{"compound": "CO substituting for S in freestanding monolayer 2H-MoS2", "method": "r²SCAN+rVV10", "equilibrium charge state at midgap [e]": 0.00}
{"compound": "the gas-phase ion-pair formation e⁻ + CHCl → CH⁺ + Cl⁻ + e⁻", "method": "r²SCAN-D4//ωB97X-D3(BJ)", "remark": "not checked against measurements; a ground state's spin is unsure", "0 K thermochemical threshold energy [eV]": 11.69}
{"compound": "the CsCl-type RuAl(110) / CsCl-type IrAl(110) junction", "system": "listed from the bottom up, strained by up to 0.2%, close-packed rows parallel", "method": "DFT-r2SCAN", "remark": "this method missed its lab check; an idealized interface; it has moments that may be an artifact", "work of adhesion Wad of the RuAl (lower)/IrAl (upper) interface [J m-2]": 4.94}
{"compound": "gaseous VI⁻", "system": "anion of: vanadium monoiodide", "method": "ωB97M-V//ωB97X-D3(BJ)", "remark": "a ground state's spin is unsure", "ground-state spin multiplicity (2S + 1)": 4}
{"compound": "gas-phase reaction Zr(OiPr)4 + NH3 → Zr(NH2)(OiPr)3 + iPrOH", "method": "PBE0-D3(BJ)", "imaginary frequency of the transition state (absolute value) [cm⁻¹]": 666, "r‡(N···H), breaking [Å]": 1.388, "r‡(Zr···O), breaking [Å]": 2.277, "interatomic distance between oxygen and hydrogen in the transition state, for the bond that forms [Å]": 1.123, "interatomic distance between zirconium and nitrogen in the transition state, for the bond that forms [Å]": 2.254}
{"compound": "the reaction H2* + F* → HF* + H* on Mo(110) precovered with 8.0 O per nm²", "system": "1.12 nm² cell", "method": "rev-vdW-DF2", "remark": "not checked against measurements", "reaction energy relative to isolated adsorbed species, without coadsorbate interactions [eV]": 0.36}
{"compound": "free-standing (111) slab of polar orthorhombic (Pca21) ZrO2 with 5 cation layers", "system": "c as the polar axis, 4 O removed from each side per 46 Å² cell, 2 F added for every O removed", "method": "r²SCAN+rVV10", "remark": "not checked against measurements", "mean bond length of F bound to 2 cations (inside the film) [Å]": 2.22, "mean Bader charge of F bound to 2 cations (inside the film) [e]": -0.79}
{"compound": "the aqueous equilibrium [Zn(C2H8N2)(H2O)4]²⁺ + C2H8N2 ⇌ [Zn(C2H8N2)2(H2O)2]²⁺ + 2 H2O", "system": "ligand, in any protonation state: ethylenediamine", "method": "LC-ωPBE-D3(BJ)/SMD//B3LYP-D4 with no outer waters", "remark": "the same calculation in ωB97M-V/SMD missed its lab check; the method's mean absolute error on like measurements is 8.8 log units", "log K for binding at 25 °C": 12.2}
{"compound": "zinc-blende Al0.67Sc0.33N co-doped with 2.08% Ti on the cation sublattice and 2.08% C on the anion sublattice", "system": "σ = 0, single SQS configuration, Al31Sc16TiCN47", "method": "r²SCAN+rVV10", "remark": "not checked against measurements", "energy relative to the wurtzite phase [meV per formula unit]": 107.8}
{"compound": "gas-phase dissociation AlEt2⁺ → AlEt + C2H5⁺", "method": "ωB97M-V//ωB97X-D3(BJ)", "remark": "not checked against measurements", "energy of dissociation at 0 K [eV]": 3.64}
{"compound": "reaction Ni(CH2CHCH2)(Cp)* → Ni(CH2CHCH2)* + (Cp)* on Ni/Si-terminated NiSi(111) precovered with 2.6 Si per nm²", "system": "1.16 nm² surface supercell", "method": "rev-vdW-DF2", "remark": "this method missed its lab check on clean surfaces' barriers; DFT didn't follow the whole path", "reaction barrier measured from the adsorbed reactant [eV]": 0.75, "apparent activation barrier, referenced to the gas-phase reactant [eV]": -0.95}
{"compound": "the reaction COH* → OH* + C* on Al-terminated Al3Ta(110)", "method": "optB88-vdW//rev-vdW-DF2", "remark": "the same calculation in rev-vdW-DF2 missed its lab check", "reaction barrier measured from the adsorbed reactant [eV]": 0.33}
{"compound": "Ru", "space_group": "P63/mmc", "system": "freestanding 0.7 nm (10-10) film, 6 atomic layers thick, both surfaces Ru-terminated and cut 0.78 Å above the subsurface layer, top surface covered by an ordered F overlayer of 8.7 atoms nm⁻²", "method": "PBEsol on rescaled r²SCAN geometries", "remark": "this method missed its lab check on elements' work functions", "electron work function W, mean of the top and bottom sides [eV]": 6.04}
{"compound": "SiO2 glass", "system": "reaction Si-O + H2S → Si-SH + H-O of one molecule with one Si-O bond, before the molecule approaches to attack Si with 4 O neighbours, at one 1.63 Å bond chosen for a low-lying transition state, the departing O joined to 2 Si at 117° to the bond", "method": "r²SCAN+rVV10", "remark": "a learned potential made the glass", "Bader charge on the attacked Si atom [e]": 3.25, "net atomic charge of the leaving O from Bader analysis [e]": -1.62}
{"compound": "V_O in a-In-Ga-Zn-O (In:Ga:Zn = 1:3:2)", "system": "structure 3, 168 atoms per cell", "method": "DD-PBE0", "remark": "a learned potential made the glass; not checked against measurements; the highest saddle's energy is only estimated", "long-range Em from the lowest-energy site in the +2 charge state [eV]": 1.32}
{"compound": "an isolated pair of neutral Y and Tl atoms", "system": "lowest electronic state found, head-on collision, by centre-of-mass energy", "method": "scalar-relativistic Hartree-Fock", "remark": "not checked against measurements", "minimum approach distance at an energy of 300 eV [Å]": 0.985, "minimum approach distance at an energy of 1000 eV [Å]": 0.734, "minimum approach distance at an energy of 3000 eV [Å]": 0.532}
{"compound": "the gas-phase dissociation WCp2H → WCpH + Cp", "method": "B2GP-PLYP-D3(BJ)//ωB97X-D3(BJ)", "remark": "not checked against measurements", "bond cleavage energy at 0 K [eV]": 5.64}
{"compound": "La-doped wurtzite AlN with La on 16.7% of cation sites", "system": "ε = +1% (biaxial), (0001) film, Al40La8N48 SQS supercell, collective wurtzite-to-wurtzite inversion via the layered-hexagonal geometry", "method": "HSE06 on r²SCAN+rVV10 geometries", "theoretical E_gap (at the transition state) [eV]": 3.20}
{"compound": "an O vacancy with added Cl near the interface of amorphous Al2O3 on amorphous InGaZnO4", "system": "6.4 Å into the amorphous InGaZnO4 from interface 1", "method": "DFT-HSE06", "remark": "one site in one model", "net spin moment of the cell at charge +3 [Bohr magnetons]": 0.00, "shortest bond length of the Cl atom, to O, charge state +3 [Å]": 1.656, "IAO atomic charge of Cl for the defect in charge state +3 [e]": 0.31}
{"compound": "HfO2", "space_group": "Pca21", "system": "Mo in an interstitial position", "method": "DD-RSH-CAM", "remark": "a lower state may be missing; a further charge may be stable; this method missed its lab check", "q_max (stable charge states) [e]": 6, "minimum stable charge q_min [e]": 0.00}
{"compound": "gaseous Ru(allyl)I(CO)3", "system": "name: (allyl)tricarbonyliodoruthenium", "method": "B2GP-PLYP-D3(BJ)//ωB97X-D3(BJ)", "remark": "not checked against measurements; probably a little low, as the bonds to iodine come out too short", "electron affinity (vertical) [eV]": 0.23, "VDE of the rearranged anion [eV]": 2.76}
{"compound": "bare W(110) slab", "system": "reaction HfCpCl3 → C5H4Cl3Hf* + H* (by C-H scission; HfCpCl3 = trichloro(cyclopentadienyl)hafnium), 1.13 nm² surface unit cell", "method": "rev-vdW-DF2//r²SCAN+rVV10", "remark": "not checked against measurements", "reaction energy to the adsorbed products, relative to the separated reactants [eV]": -3.53}
{"compound": "aqueous conversion of [Nb(O2)3(H2O)]⁻ (capped octahedral, singlet, ligand bound by 6 O) to [Nb(O2)3(H2O)2]⁻ (dodecahedral, singlet, ligand bound by 6 O)", "system": "balanced by liquid water; ligand, in any protonation state: peroxide", "method": "ωB97M-V/SMD//B3LYP-D4 with 12 explicit outer waters and a learned potential's vibrations", "remark": "not checked against measurements; unsure by about 10 kJ/mol", "standard free energy change ΔG° at 25 °C [kJ/mol]": 4.0}
{"compound": "gas-phase ion-pair formation e⁻ + Sn(OH)(acac) → Sn(OH)⁺ + acac⁻ + e⁻", "system": "acac: acetylacetonato", "method": "B2GP-PLYP-D3(BJ)//ωB97X-D3(BJ)", "remark": "not checked against measurements", "0 K thermochemical threshold energy [eV]": 7.91}